Calculated properties

| compound | space group | system | method | remark | result |
|---|---|---|---|---|---|
| Ag4RhNi | I422 | - | DFT-r2SCAN | - | ⟨ρλ⟩ (orientational average) 12.05 10⁻¹⁶ Ω m²; in-plane ρλ product 15.11 10⁻¹⁶ Ω m²; ρ × λ parallel to the c axis 8.579 10⁻¹⁶ Ω m² |
| W$_7$Cu | C2/m, No. 12 | at the lattice parameters of W$_7$Ag | HISS | - | calculated band gap 0.00 eV |
| HfNb3Ta4Ge4 | Amm2 | - | DFT-PBEsol | doubtful: the cell and its end members may not have kept one structure | mixing energy relative to HfTaGe and NbTaGe in the I4/mmm structure -5.205 meV per atom |
| Zn$_5$S$_2$Se$_2$Te | R3m, No. 160 | - | DFT-r2SCAN | - | volume 22.5 Å³ per atom |
| SrGe$_3$Si | I4mm, No. 107 | - | PET-MAD-S 1.6 (machine-learned potential) | - | elastic stiffness constant C$_{44}$ 12.05 GPa; ν$_{VRH}$ 0.418; polycrystalline longitudinal elastic wave velocity v$_l$ 3.733 km s⁻¹; v$_t$ (polycrystal) 1.398 km s⁻¹; θ$_D$ from elastic constants 169.2 K |
| Sc$_3$AsS$_2$Se$_4$ | Cm, No. 8 | +1.5% [010] uniaxial strain | DFT (LDA) | - | elastic strain energy 1.626 meV per atom; uniaxial stress (tension positive) 1.618 GPa |
| NbPtSi | P4/nmm, No. 129 | - | DFT-HSE06 | - | mean density of states in a window of roughly ±0.2 eV centred on E$_F$ 0.338 states/eV per atom; shear modulus (VRH average) 111.3 GPa; Hill-averaged Young's modulus 288.3 GPa; elastic stiffness constant C$_{11}$ 340.0 GPa; elastic stiffness constant C$_{12}$ 219.7 GPa; elastic stiffness constant C$_{13}$ 138.8 GPa |
| BaAuAs | P$\bar{6}$m2, No. 187 | - | r2SCAN-L | - | mean density of states in a window of roughly ±0.2 eV centred on E$_F$ 0.071 states/eV per atom |
| TiAg2Sb | P4/mmm | - | DFT-HSE06 | - | mean density of states in a window of roughly ±0.2 eV centred on E$_F$ 0.434 states/eV per atom; mean Fermi velocity ⟨v$_F$⟩ 5.016 10⁵ m/s; shear modulus (VRH average) 40.75 GPa; Hill-averaged Young's modulus 108.0 GPa; elastic stiffness constant C$_{11}$ 159.4 GPa; elastic stiffness constant C$_{12}$ 111.8 GPa |
| Mg$_2$Cd$_2$ZnSe$_5$ | Imm2, No. 44 | - | DFT-PBEsol | - | lowest optical-branch frequency at the BZ center (negative for an imaginary mode) 34.41 cm-1 |
| Ta4Pt3 | P6/mmm | on the lattice of Ta4Co3 | DFT-HSE06 | doubtful | mean density of states in a window of roughly ±0.2 eV centred on E$_F$ 0.350 states/eV per atom |
| PdRh$_3$ | P4/mmm, No. 123 | - | DFT-PBEsol | - | mean density of states in a window of roughly ±0.2 eV centred on E$_F$ 1.419 states/eV per atom; mean Fermi velocity ⟨v$_F$⟩ 3.611 10⁵ m/s; Drude plasma energy ħω_p averaged over directions 7.314 eV; in-plane Drude plasma frequency 7.610 eV; intraband plasma frequency ω$_p$ (E ∥ c) 6.682 eV; ⟨ρλ⟩ (orientational average) 4.440 10⁻¹⁶ Ω m² |
| MoAlGe | P3$_2$12, No. 153 | at the lattice parameters of MoSiGe | DFT-HSE06 | without LO-TO splitting | highest optical phonon frequency at Γ 389 cm-1 |
| Ta2Mo5 | I4/mmm | - | DFT-HSE06 | - | ΔH$_f$ -0.10 eV atom⁻¹ |
| Sr$_2$ScBiO$_6$ | R$\bar{3}$, No. 148 | - | DFT-r2SCAN | without LO-TO splitting | highest optical phonon frequency at Γ 714 cm-1 |
| SrSc$_2$In$_3$ | P4/mmm, No. 123 | - | DFT-PBEsol | - | ΔH$_f$ -0.46 eV atom⁻¹ |